Simulation summary

- Cd3Ga3As3SeS2 (Cm): DFT-PBEsol orientationally averaged effective hole mass (harmonic average) 0.079 m_e
- K6Ag2IBr3 (C2): DFT-r2SCAN (remark: doubtful) orientationally averaged effective hole mass (harmonic average) 1.756 m_e
- PbSr3S4 (P4/mmm): DFT-PBEsol orientationally averaged effective hole mass (harmonic average) 0.214 m_e, modulus of rigidity (Hill average) 32.59 GPa, Hill Young's modulus E_H 81.64 GPa, elastic constant C11 98.33 GPa, elastic constant C12 48.75 GPa
- In2Ga3AlP6 (P3m1): DFT-r2SCAN orientationally averaged effective hole mass (harmonic average) 0.314 m_e
- NaAcSbH (P-6m2): DFT-r2SCAN orientationally averaged effective hole mass (harmonic average) 0.750 m_e
- Ag2AcLaSe4 (P2/m): DFT-PBEsol orientationally averaged effective hole mass (harmonic average) 0.393 m_e, modulus of rigidity (Hill average) 15.42 GPa, Hill Young's modulus E_H 42.52 GPa, Poisson's ratio (Hill) 0.379, isotropic aggregate V_P 3.279 km/s
- GaAlS3 (Cc): r2SCAN+D3(BJ)-ATM orientationally averaged effective hole mass (harmonic average) 1.353 m_e
- YBiO4 (P2/c): DFT (LDA) orientationally averaged effective hole mass (harmonic average) 2.319 m_e